First-principles data

With r2SCAN+rVV10, we obtain for Ga-doped rutile TiO2 with 2 Ga replacing Ti and 1 O vacancy per 8 formula units (most energetically favorable configuration examined, (101) film epitaxially constrained to the IrO2 lattice, symmetry P1, ideal rutile parent-cell axes) (remark: this method missed its lab check; for one orientation of the dopants; r2SCAN+rVV10 missed a lab check of how strain shifts anatase's soft mode; undoped rutile TiO2 comes out much too soft) a soft-mode frequency along a of 68 cm-1, a soft-mode frequency along b of 68 cm-1, a soft-mode frequency along c of 143 cm-1, a soft-mode share of the ionic permittivity along a of 0.15, a soft-mode share of the ionic permittivity along b of 0.12 and a soft-mode share of the ionic permittivity along c of 0.19.
Calculations on anatase TiO2:Ba (1 Ba replacing Ti, 1 O vacancy, 16-formula-unit cell) (lowest-energy config. found, stress = 0, SG Pm, ideal anatase axes a ≤ b) with LDA (remark: the same calculation in r2SCAN+rVV10 missed its lab check; the anatase cell is partly reconstructed; functionals disagree on whether it's polar; the cell is polar, so this may be a frozen ferroelectric's response) yield a soft-mode frequency along a of 30 cm-1, a soft-mode frequency along b of 122 cm-1, a soft-mode frequency along c of 341 cm-1, a soft-mode share of the ionic permittivity along a of 0.56, a soft-mode share of the ionic permittivity along b of 0.11 and a soft-mode share of the ionic permittivity along c of 0.27.
With PBEsol, we obtain for anatase TiO2 with scandium replacing 3 of the titanium atoms and 1 scandium interstitial in every 16 formula units (lowest-energy configuration found, zero stress, space group P1, axes of the ideal anatase cell with a ≤ b) (remark: the same calculation in r2SCAN+rVV10 missed its lab check; the cell is polar, so this may be a frozen ferroelectric's response) a soft-mode frequency along a of 108 cm-1, a soft-mode frequency along b of 121 cm-1, a soft-mode frequency along c of 318 cm-1, a soft-mode share of the ionic permittivity along a of 0.22, a soft-mode share of the ionic permittivity along b of 0.22 and a soft-mode share of the ionic permittivity along c of 0.16.
Calculations on TiO2 crystallized in the anatase phase ((101) film, -0.5% epitaxial strain, C2/m phase, ideal anatase axes) with LDA (remark: the same calculation in r2SCAN+rVV10 missed its lab check; r2SCAN+rVV10 missed a lab check of how strain shifts anatase's soft mode) yield a soft-mode frequency along a of 232 cm-1, a soft-mode frequency along b of 250 cm-1, a soft-mode frequency along c of 350 cm-1, a soft-mode share of the ionic permittivity along a of 0.77, a soft-mode share of the ionic permittivity along b of 0.72 and a soft-mode share of the ionic permittivity along c of 1.
With PBEsol, we obtain for perovskite CaZrO3 ((001) film at 0% biaxial strain, space group Pnma, pseudocubic axes a ≤ b) (remark: the same calculation in r2SCAN+rVV10 missed its lab check; r2SCAN+rVV10 missed a lab check of how strain shifts anatase's soft mode) a soft-mode frequency along a of 174 cm-1, a soft-mode frequency along b of 87 cm-1, a soft-mode frequency along c of 174 cm-1, a soft-mode share of the ionic permittivity along a of 0.18, a soft-mode share of the ionic permittivity along b of 0.64 and a soft-mode share of the ionic permittivity along c of 0.19.
With PBEsol, we obtain for anatase TiO2 with 2 La for Ti and 1 O vacancy in 12 formula units (lowest arrangement found, stress-free, space group P1, the ideal anatase cell's axes a ≤ b) (remark: the same calculation in r2SCAN+rVV10 missed its lab check; the anatase cell is partly reconstructed) a soft-mode frequency along a of 69 cm-1, a soft-mode frequency along b of 259 cm-1, a soft-mode frequency along c of 268 cm-1, a soft-mode share of the ionic permittivity along a of 0.09, a soft-mode share of the ionic permittivity along b of 0.18 and a soft-mode share of the ionic permittivity along c of 0.13.
Calculations on perovskite BaTiO3 ((110) film at 0% biaxial strain, space group R3m, pseudocubic axes a ≤ b) with LDA (remark: the same calculation in r2SCAN+rVV10 missed its lab check; the cell is polar, so this may be a frozen ferroelectric's response; r2SCAN+rVV10 missed a lab check of how strain shifts anatase's soft mode) yield a soft-mode frequency along a of 160 cm-1, a soft-mode frequency along b of 160 cm-1, a soft-mode frequency along c of 160 cm-1, a soft-mode share of the ionic permittivity along a of 0.18, a soft-mode share of the ionic permittivity along b of 0.18 and a soft-mode share of the ionic permittivity along c of 0.75.
Calculations on perovskite SrHfO3 with 1 Hf replaced by Nb and 1 O by N in a supercell of 8 formula units (lowest-energy config. found, stress = 0, SG P1, pseudocubic a ≤ b ≤ c) with r2SCAN+rVV10 (remark: this method missed its lab check; the cell is polar, so this may be a frozen ferroelectric's response) yield a soft-mode frequency along a of 191 cm-1, a soft-mode frequency along b of 202 cm-1, a soft-mode frequency along c of 209 cm-1, a soft-mode share of the ionic permittivity along a of 0.11, a soft-mode share of the ionic permittivity along b of 0.11 and a soft-mode share of the ionic permittivity along c of 0.15.
Calculations on anatase TiO2 with 2 Sc for Ti and 1 W for Ti in 8 formula units (lowest arrangement found, stress-free, space group Cm, the ideal anatase cell's axes a ≤ b) with LDA (remark: the same calculation in r2SCAN+rVV10 missed its lab check; functionals disagree on whether it's polar; the cell is polar, so this may be a frozen ferroelectric's response) yield a soft-mode frequency along a of 48 cm-1, a soft-mode frequency along b of 55 cm-1, a soft-mode frequency along c of 315 cm-1, a soft-mode share of the ionic permittivity along a of 0.32, a soft-mode share of the ionic permittivity along b of 0.21 and a soft-mode share of the ionic permittivity along c of 0.11.
With r2SCAN+rVV10, we obtain for anatase-phase TiO2 with 1 Ti replaced by Y and 1 O replaced by F in a cell of 16 formula units (lowest-energy config. found, stress = 0, SG Pm, ideal anatase axes a ≤ b) (remark: this method missed its lab check; the cell is polar, so this may be a frozen ferroelectric's response) a soft-mode frequency along a of 250 cm-1, a soft-mode frequency along b of 243 cm-1, a soft-mode frequency along c of 288 cm-1, a soft-mode share of the ionic permittivity along a of 0.59, a soft-mode share of the ionic permittivity along b of 0.39 and a soft-mode share of the ionic permittivity along c of 0.10.
With r2SCAN+rVV10, we obtain for (Sc + Ta)-doped rutile TiO2 (8-f.u. cell, Ti sites substituted with 2 Sc and 2 Ta) (lowest arrangement found, stress-free, space group Imma, the ideal rutile cell's axes a ≤ b) (remark: this method missed its lab check; functionals disagree on whether it's polar; undoped rutile TiO2 comes out much too soft) a soft-mode frequency along a of 113 cm-1, a soft-mode frequency along b of 113 cm-1, a soft-mode frequency along c of 29 cm-1, a soft-mode share of the ionic permittivity along a of 0.12, a soft-mode share of the ionic permittivity along b of 0.12 and a soft-mode share of the ionic permittivity along c of 0.97.
With r2SCAN+rVV10, we obtain for Al-doped rutile TiO2 with 2 Al replacing Ti and 1 O vacancy per 8 formula units (film orientation: (101), strain: 50% of that for lattice match to RuO2, configuration: lowest-energy found, space group: P1, axes: ideal rutile) (remark: this method missed its lab check; r2SCAN+rVV10 missed a lab check of how strain shifts anatase's soft mode; undoped rutile TiO2 comes out much too soft) a soft-mode frequency along a of 276 cm-1, a soft-mode frequency along b of 276 cm-1, a soft-mode frequency along c of 130 cm-1, a soft-mode share of the ionic permittivity along a of 0.16, a soft-mode share of the ionic permittivity along b of 0.15 and a soft-mode share of the ionic permittivity along c of 0.20.
Calculations on anatase TiO2:Bi,Ta (1 Bi and 1 Ta at Ti sites, 8-formula-unit cell) (lowest-energy configuration found, zero stress, space group P1, axes of the ideal anatase cell with a ≤ b) with LDA (remark: the same calculation in r2SCAN+rVV10 missed its lab check; the cell is polar, so this may be a frozen ferroelectric's response) yield a soft-mode frequency along a of 230 cm-1, a soft-mode frequency along b of 34 cm-1, a soft-mode frequency along c of 331 cm-1, a soft-mode share of the ionic permittivity along a of 0.31, a soft-mode share of the ionic permittivity along b of 0.21 and a soft-mode share of the ionic permittivity along c of 0.14.
Calculations on SrZrO3 (perovskite) ((111) film, +2% epitaxial strain, P21/c structure, pseudocubic cell with a ≤ b ≤ c) with r2SCAN+rVV10 (remark: this method missed its lab check; r2SCAN+rVV10 missed a lab check of how strain shifts anatase's soft mode) yield a soft-mode frequency along a of 135 cm-1, a soft-mode frequency along b of 135 cm-1, a soft-mode frequency along c of 113 cm-1, a soft-mode share of the ionic permittivity along a of 0.14, a soft-mode share of the ionic permittivity along b of 0.14 and a soft-mode share of the ionic permittivity along c of 0.30.
With PBEsol, we obtain for (In + Sb)-doped rutile TiO2 (8-f.u. cell, Ti sites substituted with 2 In and 2 Sb) (most stable ordering identified (Cm), optimized at zero stress, undistorted rutile axes labeled so that a ≤ b) (remark: the same calculation in r2SCAN+rVV10 missed its lab check; functionals disagree on whether it's polar; the cell is polar, so this may be a frozen ferroelectric's response; undoped rutile TiO2 comes out much too soft) a soft-mode frequency along a of 230 cm-1, a soft-mode frequency along b of 230 cm-1, a soft-mode frequency along c of 38 cm-1, a soft-mode share of the ionic permittivity along a of 0.28, a soft-mode share of the ionic permittivity along b of 0.28 and a soft-mode share of the ionic permittivity along c of 0.78.
Calculations on rutile TiO2 with 4 Ti replaced by Te in a supercell of 8 formula units (stress-free P1 structure, single quasirandom configuration, undistorted rutile axes chosen so that a ≤ b) with r2SCAN+rVV10 (remark: this method missed its lab check; functionals give different forms of the rutile cell; the cell is polar, so this may be a frozen ferroelectric's response; undoped rutile TiO2 comes out much too soft) yield a soft-mode frequency along a of 191 cm-1, a soft-mode frequency along b of 246 cm-1, a soft-mode frequency along c of 191 cm-1, a soft-mode share of the ionic permittivity along a of 0.14, a soft-mode share of the ionic permittivity along b of 0.21 and a soft-mode share of the ionic permittivity along c of 0.07.
Calculations on anatase-phase TiO2 with 2 Ti replaced by Al and 2 O replaced by F in a cell of 8 formula units (lowest-energy configuration found, zero stress, space group P2221, axes of the ideal anatase cell with a ≤ b) with r2SCAN+rVV10 (remark: this method missed its lab check) yield a soft-mode frequency along a of 245 cm-1, a soft-mode frequency along b of 245 cm-1, a soft-mode frequency along c of 299 cm-1, a soft-mode share of the ionic permittivity along a of 0.14, a soft-mode share of the ionic permittivity along b of 0.14 and a soft-mode share of the ionic permittivity along c of 0.26.
Calculations on a (001) superlattice of anatase TiO2 and SnO2 (3 and 1 cation planes in turn, stress-free, space group P-4m2, the ideal anatase cell's axes a ≤ b) with r2SCAN+rVV10 (remark: this method missed its lab check) yield a soft-mode frequency along a of 111 cm-1, a soft-mode frequency along b of 111 cm-1, a soft-mode frequency along c of 354 cm-1, a soft-mode share of the ionic permittivity along a of 0.28, a soft-mode share of the ionic permittivity along b of 0.28 and a soft-mode share of the ionic permittivity along c of 0.36.
With PBEsol, we obtain for (La + W)-doped rutile TiO2 (8-f.u. cell, Ti sites substituted with 2 La and 1 W) (most stable configuration found, cell and ions fully relaxed, P1 symmetry, ideal rutile axes (a ≤ b)) (remark: the same calculation in r2SCAN+rVV10 missed its lab check; the rutile cell is partly reconstructed; undoped rutile TiO2 comes out much too soft) a soft-mode frequency along a of 157 cm-1, a soft-mode frequency along b of 141 cm-1, a soft-mode frequency along c of 386 cm-1, a soft-mode share of the ionic permittivity along a of 0.29, a soft-mode share of the ionic permittivity along b of 0.13 and a soft-mode share of the ionic permittivity along c of 0.08.
With r2SCAN+rVV10, we obtain for Si-substituted anatase TiO2 (1 Si on Ti sites per 8 formula units) ((001) epilayer, biaxial strain 0%, SG P-42m, parent anatase axes, a ≤ b) (remark: this method missed its lab check; r2SCAN+rVV10 missed a lab check of how strain shifts anatase's soft mode) a soft-mode frequency along a of 273 cm-1, a soft-mode frequency along b of 273 cm-1, a soft-mode frequency along c of 241 cm-1, a soft-mode share of the ionic permittivity along a of 0.31, a soft-mode share of the ionic permittivity along b of 0.31 and a soft-mode share of the ionic permittivity along c of 0.11.
With PBEsol, we obtain for anatase-phase TiO2 with 1 Ti replaced by Sc and 1 O replaced by F in a cell of 8 formula units (lowest arrangement found, stress-free, space group Cmm2, the ideal anatase cell's axes a ≤ b) (remark: the same calculation in r2SCAN+rVV10 missed its lab check) a soft-mode frequency along a of 67 cm-1, a soft-mode frequency along b of 70 cm-1, a soft-mode frequency along c of 341 cm-1, a soft-mode share of the ionic permittivity along a of 0.12, a soft-mode share of the ionic permittivity along b of 0.15 and a soft-mode share of the ionic permittivity along c of 0.57.
With LDA, we obtain for rutile TiO2 with 2 B for Ti and 1 O vacancy in 8 formula units (lowest arrangement found, stress-free, space group P1, the ideal rutile cell's axes a ≤ b) (remark: the same calculation in r2SCAN+rVV10 missed its lab check; the rutile cell is probably only metastable; the cell is polar, so this may be a frozen ferroelectric's response; undoped rutile TiO2 comes out much too soft) a soft-mode frequency along a of 137 cm-1, a soft-mode frequency along b of 137 cm-1, a soft-mode frequency along c of 166 cm-1, a soft-mode share of the ionic permittivity along a of 0.11, a soft-mode share of the ionic permittivity along b of 0.16 and a soft-mode share of the ionic permittivity along c of 0.10.
With r2SCAN+rVV10, we obtain for Ba-doped rutile TiO2 with 1 Ba replacing Ti and 2 interstitial H per 8 formula units (most stable ordering identified (Cm), optimized at zero stress, undistorted rutile axes labeled so that a ≤ b) (remark: this method missed its lab check; the rutile cell is partly reconstructed; undoped rutile TiO2 comes out much too soft) a soft-mode frequency along a of 243 cm-1, a soft-mode frequency along b of 243 cm-1, a soft-mode frequency along c of 161 cm-1, a soft-mode share of the ionic permittivity along a of 0.34, a soft-mode share of the ionic permittivity along b of 0.47 and a soft-mode share of the ionic permittivity along c of 0.11.
Calculations on a rutile cell of 8 TiO2 formula units with substitution of 2 In for Ti and 2 Cl for O (lowest arrangement found, stress-free, space group Imma, the ideal rutile cell's axes a ≤ b) with LDA (remark: the same calculation in r2SCAN+rVV10 missed its lab check; undoped rutile TiO2 comes out much too soft) yield a soft-mode frequency along a of 76 cm-1, a soft-mode frequency along b of 76 cm-1, a soft-mode frequency along c of 216 cm-1, a soft-mode share of the ionic permittivity along a of 0.67, a soft-mode share of the ionic permittivity along b of 0.67 and a soft-mode share of the ionic permittivity along c of 0.17.